Simulation summary

crystal  case  functional  remark  ΔE_seg (bulk Si substitutional reference, negative = exothermic segregation) [eV]
As substituting for Si at the Σ5 (310)[001] symmetric tilt grain boundary in diamond-cubic Si  substituting for Si 1.9 Å from the boundary plane, charge 0, one solute atom per 0.94 nm²  r2SCAN  not checked against measurements; a carrier is delocalized, so it depends on the cell's size  -0.14